formula	space group	case	lab value	theory	remark	result
Cu3Ir4Si2	P-3m1	-	-	MACE-MPA-0 (machine-learned potential)	-	mean atomic volume 12.9 Å^3/atom
CaSnTeO<sub>6</sub>	P312	-	-	HISS+SOC	-	calculated minimum direct band gap 5.841 eV
Co2InB2	Cmmm	-	-	DFT-PBEsol	-	heat of formation -0.15 eV per atom
Ti3PbB	Pm-3m	-	-	DFT-HSE06	-	heat of formation -0.41 eV per atom
MgLu<sub>2</sub>Zn	P4/mmm	-	-	DFT-HSE06	-	C<sub>13</sub> 48.02 GPa; C<sub>33</sub> 53.04 GPa; C<sub>44</sub> 55.96 GPa; Hill-averaged Poisson ratio 0.291; polycrystalline longitudinal sound velocity 3.352 km s⁻¹; polycrystalline shear wave velocity 1.821 km s⁻¹
B<sub>2</sub>Si<sub>3</sub>GeP<sub>2</sub>	C2	-	-	DFT-PBEsol	-	empirically predicted hardness H<sub>V</sub> 13.91 GPa; polycrystalline longitudinal sound velocity 8.664 km s⁻¹; polycrystalline shear wave velocity 5.344 km s⁻¹; θ<sub>D</sub> from elastic constants 704.4 K
Ga<sub>4</sub>BP<sub>4</sub>Sb	R3m	at 3 GPa	-	PET-OMAD-S (machine-learned potential)	without LO-TO splitting	ω<sub>max</sub>(Γ) 585 cm^-1
W3MoTe8	P-6m2	-	-	r²SCAN+rVV10	-	mean atomic volume 25.7 Å^3/atom
Ti<sub>8</sub>In	I4/mmm	-	-	DFT-PBEsol	-	mean atomic volume 17.1 Å^3/atom
γ′-Ni3Al	Pm-3m	+1% uniaxial strain along [001]	unstrained Ni3Al (Pm-3m): saturation moment per atom = 0.0563 μB (magnetization measurement)	LDA+SOC	-	magnetization M 0.14 μ_B/atom
Nb2RuCu	Cmmm	-	-	DFT-PBEsol	-	mean atomic volume 15.0 Å^3/atom
Rh<sub>2</sub>Fe<sub>3</sub>	I4/mmm	-	-	WC	-	calculated band gap 0.00 eV